Simulation summary

Formula	Space group	System	Method	Result	measured
rutile MgF2	P42/mnm	-1.2% biaxial strain in the (001) plane	GW (G0W0@PBE)	theoretical minimum direct band gap 11.49 eV	unstrained MgF2 (P42/mnm): band gap = 12.2 eV
Ag5Cl3I2	Immm	-	GGA-PBEsol	cell volume per atom 22.9 Å3/atom	-